Calculated properties

We ran optB88-vdW//r2SCAN+rVV10 on the reaction Si-H* + BCl3 → Si-Cl* + BHCl2 on Si(110), with one H on each top Si atom (1.25 nm² cell) (remark: not checked against measurements) and found that its reaction energy (from the separated reactants to the adsorbed products) is -0.54 eV, its reaction energy (from the separated reactants to the separated products) is -0.25 eV and its desorption energy of the gaseous product is 0.28 eV.